- InNi3 [P63/mmc, no. 194], Nb replacing In (Nb_In), 1 in 6: PBEsol a-axis length 5.232 angstrom, cell parameter along the c axis 4.173 angstrom, mean dopant–neighbour distance over the 12 closest atoms 2.581 angstrom, relative change in mean atomic volume -1.070 %
- Rh3MnSc2(010) surface [Cmmm, no. 65], 19.7 Å film: HSEsol net magnetic moment μ 0.8 μ_B/atom
- Cu3Ni [Pm-3m, no. 221]: PBEsol volume 11 Å³/atom
- Al3CuNiPt3 [R3, no. 146], Li replacing Ni (Li_Ni), 1 in 4: LDA mean density of states in a window of roughly ±0.4 eV centred on E_F 0.412 states/eV per atom
- WCrB2 [I41md], (110) surface, 6.4 Å film: PET-OMat-S (machine-learned potential) surface formation energy 2.6 J m-2
- Sr2BaNa3AsSb2 [Amm2, no. 38]: r2SCAN electron effective mass 0.29 m₀
- Sn2AlBa3O9 [P-3m1, no. 164], neutral vacancy on the Sn sublattice (V_Sn), 30-atom cell, from the pure elements: r²SCAN+SOC (remark: doubtful: it includes the strain energy of another functional's geometry) ΔE_f 11.5 eV
- Cd2STe [Pmn21], (100) surface, 6.5 Å film: BLYP+D3 calculated band gap E_g 1.7 eV